LaScZn4 (P6/mmm) / GGA-PBEsol / elastic constant C33: 118.8 GPa / elastic constant C44: 24.44 GPa / Drude plasma energy (mean over directions): 3.622 eV / Drude plasma energy (in the basal plane): 3.809 eV / Drude plasma energy (along c): 3.215 eV / resistivity times mean free path, ρλ (mean over directions): 14.51 10⁻¹⁶ Ω m²